DFT results

crystal; space group; functional; specific surface energy [J m⁻²]
MoYC2(102) slab; No. 62; DFT (r2SCAN); 1.80